Computed values

the gas-phase protolysis SnH2Cl2 + H2 → SnH3Cl + HCl by ωB97X-D3(BJ) => Sn-H distance (new bond in the first product) 1.70 Å, Sn-H Mayer bond order (new bond in the first product) 0.94, Hirshfeld charge on the Sn in the first product 0.45 e, H-Cl distance (new bond in the second product) 1.28 Å, H-Cl Mayer bond order (new bond in the second product) 0.99